Simulation summary

1. SnMn4N4 (P-43m), constrained to the Cu4SnN4 lattice: PBEsol (remark: doubtful) average nearest-neighbour interatomic distance 1.922 Å, mean bond length between the Mn site and its 4 nearest neighbours 1.941 Å
2. SrPbHfTiO6 (Pmmm), +3% biaxial strain in the (001) plane, other dimensions held: PBEsol average nearest-neighbour interatomic distance 2.176 Å, shortest bond length from Ti to its first coordination sphere 1.974 Å, largest Ti–ligand distance in the first coordination shell 2.076 Å
3. CrNaSe2 (R-3m), [0001]–[1-100] shear strain: +4.5%: PBEsol average nearest-neighbour interatomic distance 2.600 Å, shortest bond length from Na to its first coordination sphere 2.858 Å, largest Na–ligand distance in the first coordination shell 3.005 Å
4. GeSi3C3Sn (P3m1), +2.4% equibiaxial strain in (11-20), other strain components zero: PBE average nearest-neighbour interatomic distance 2.027 Å, shortest bond length from Sn to its first coordination sphere 2.151 Å, largest Sn–ligand distance in the first coordination shell 2.303 Å
5. CuPt (R-3m), constrained to the PtAu lattice: r2SCAN average nearest-neighbour interatomic distance 2.831 Å, mean bond length between the Cu site and its 12 nearest neighbours 2.848 Å
6. In3SbSe3Te3 (Cm), on the lattice of Bi3SbSe3Te3: PBEsol average nearest-neighbour interatomic distance 2.759 Å, mean bond length between the In site and its 6 nearest neighbours 2.986 Å
7. B20 NiSi, +2% strain along [001], no Poisson relaxation: PBE average nearest-neighbour interatomic distance 2.378 Å, shortest bond length from Si to its first coordination sphere 2.378 Å, largest Si–ligand distance in the first coordination shell 2.486 Å
8. AlScO3 (C2/m), +4.5% equibiaxial strain in (001), other strain components zero: PBEsol average nearest-neighbour interatomic distance 1.864 Å, shortest bond length from Sc to its first coordination sphere 2.070 Å, largest Sc–ligand distance in the first coordination shell 2.291 Å
9. MgSnO2 (P3m1), on the lattice of MgZnO2: PBE average nearest-neighbour interatomic distance 1.991 Å, mean bond length between the Sn site and its 4 nearest neighbours 2.195 Å
10. Al5CuMoW (P4/mmm), [110]–[001] shear strain: +0.75%: PBEsol average nearest-neighbour interatomic distance 2.655 Å, shortest bond length from Al to its first coordination sphere 2.654 Å, largest Al–ligand distance in the first coordination shell 2.855 Å
11. Zr3NbN4 (Cmmm), [001]–[100] shear strain: +2.25%: PBE average nearest-neighbour interatomic distance 2.248 Å, shortest bond length from Zr to its first coordination sphere 2.251 Å, largest Zr–ligand distance in the first coordination shell 2.308 Å
12. Pd2CoTi3Ge3 (Amm2), [010]–[001] shear strain: +1.5%: PBE average nearest-neighbour interatomic distance 2.494 Å, shortest bond length from Ti to its first coordination sphere 2.635 Å, largest Ti–ligand distance in the first coordination shell 3.085 Å
13. GaInNAs (R3m), +2% equibiaxial strain in (11-20), other strain components zero: LDA average nearest-neighbour interatomic distance 2.245 Å, shortest bond length from As to its first coordination sphere 2.542 Å, largest As–ligand distance in the first coordination shell 2.554 Å
14. Zr2S3Se, sheet: r2SCAN average nearest-neighbour interatomic distance 2.563 Å, geometric thickness (center to center of the outermost atoms) 3.238 Å, cell parameter a 3.611 Å, b-axis lattice constant 6.249 Å, mean bond length between the Zr site and its 6 nearest neighbours 2.624 Å
15. NbLaO4 (I4_1/a), [110]–[001] shear strain: +3%: PBE average nearest-neighbour interatomic distance 1.978 Å, shortest bond length from Nb to its first coordination sphere 1.873 Å, largest Nb–ligand distance in the first coordination shell 1.877 Å
16. ZrHfBa2O6 (Fm-3m), +1% equibiaxial strain in (001), other strain components zero: PBEsol average nearest-neighbour interatomic distance 2.264 Å, shortest bond length from Zr to its first coordination sphere 2.096 Å, largest Zr–ligand distance in the first coordination shell 2.118 Å